Within r2SCAN+rVV10, HfS2 (P-3m1) with P on 2.08% of the S sites (6.2×10²⁰ cm⁻³) (bulk, supercell model with neutral dopants, fixed undoped r2SCAN+rVV10 lattice, Wyckoff site symmetry 3m) (remark: not checked against measurements) is found to have a mean nearest-neighbor distance of P of 2.573 Å, a displacement of P from the lattice site of 0.05 Å, a magnetic moment per dopant of 1 μB and a mean nearest-neighbor distance of the replaced atom in the undoped host of 2.539 Å.